Simulation summary

DFT-PBE gives orthorhombic In2AlGaN4 (indium aluminum gallium nitride) (space group P222_1, #17) (2 + 2 superlattice) a density of 5.922 g/cm³, a mean distance to the nearest neighbour of 1.996 Å, a lattice constant a of 4.782 Å, a lattice constant b of 9.376 Å, a lattice constant c of 4.783 Å and a mean distance from Al to its 4 nearest neighbours of 1.916 Å.